α-AlF3(01-12) at its fivefold site, reaction Al* + 3 F* + SiI4(g) → Al vacancy + AlF2I(g) + SiFI3(g) at a top Al atom (originally bonded to 5 F), 1.92 nm² cell by ωB97M-V//r²SCAN+rVV10 (remark: r2SCAN+rVV10 missed its lab check on which materials etch) → total reaction energy per atom removed 5.21 eV